| formula | system | theory | remark | separation of the antimony atom from its closest neighbor [Å] |
|---|---|---|---|---|
| extra Sb atom in organosilicate glass (SiCOH) with one methyl group to each Si | defect charge +2, energetically preferred site of each cell, arithmetic mean over cells | DFT-r2SCAN | this method missed its lab check; the glass is a bond-switching model | 2.23 |